| Crystal | Functional | Remark | Relative stability of substitutional Bi (energy above the lowest-energy Bi state there) [eV] | Energy difference between the substitutional Bi–vacancy pair on Ir sites and the most stable state of Bi there [eV] |
|---|---|---|---|---|
| Bi diffusion along the Σ11 (113)[1-10] symmetric tilt grain boundary in fcc Ir | RPBE | the same calculation in r2SCAN missed its lab check | 0.26 | 0.00 |